Computed values

Crystal  Space group  Case  Theory  Result
TiSi  Cmmm  neutral Ti vacancy, 32-atom cell  r²SCAN  mean outward shift of the defect site's first shell of neighbours -0.057 Å; largest shift of a host atom 0.132 Å
TaSb  P2$_1$3  -  PBEsol  volume 19.5 Å³ per atom
Ag$_2$CdSiSeTe$_3$  Cm  (010) surface, 13.1 Å slab  HISS+SOC  electron affinity 4.17 eV
Ti$_2$NbAl$_9$  I4/mmm  substitutional vanadium on the Ti site, sublattice concentration 1/8  HSE06  density of states within about 0.4 eV of the Fermi level 0.265 states/eV per atom